formula, theory, conduction band offset ΔE_c (positive if lower in Ga0.8125Al0.1875As) [eV], valence band offset ΔE_v (positive if lower in In₀.₅₆₂₅Ga₀.₄₃₇₅As₀.₀₆₂₅P₀.₉₃₇₅) [eV], theoretical E_g(Ga0.8125Al0.1875As) [eV], theoretical E_g(In₀.₅₆₂₅Ga₀.₄₃₇₅As₀.₀₆₂₅P₀.₉₃₇₅) [eV]
"Ga₀.₈₁₂₅Al₀.₁₈₇₅As/In₀.₅₆₂₅Ga₀.₄₃₇₅As₀.₀₆₂₅P₀.₉₃₇₅, coherently strained to (001)-oriented GaAs", HSE06+SOC, -0.0608, 0.293, 1.53, 1.77